DFT results

## NbP2S8 (space group P-4n2)
hybrid DFT (HSE06) results
net moment: 0.0 μB/atom

## orthorhombic germanium monosulfide, (100) surface
DFT (r2SCAN) results
surface energy: 0.1 J/m2

## BiCuTe2 (space group P-3m1)
hybrid DFT (HSE06) results
volume: 30 Å³/atom

## La12Sc7Ga12SbO48 (space group R-3)
DFT (r2SCAN) results
energy of formation: -3.1 eV/atom

## ordered HgTe0.8Se0.2 (space group R3m)
r2SCAN+rVV10 results
energy of formation: -0.2 eV/atom

## δ′-LiAl3 (space group Pm-3m), (100) surface
DFT (r2SCAN) results
surface energy: 1.0 J/m2

## Be2PdO3 (space group P4_2/mmc), (100) surface
DFT (r2SCAN) results
remark: may be polar
surface energy: 1.4 J/m2

## Au7InGa3Rh3O14 (space group P63)
DFT (r2SCAN) results
Debye mean of the sound speeds: 2.47 km/s
highest sound speed in any direction: 6.27 km/s
lowest sound speed in any direction: 1.61 km/s
acoustic impedance of a polycrystal: 50.5 MRayl
least lattice thermal conductivity at 300 K by Cahill's model: 0.86 W/(m K)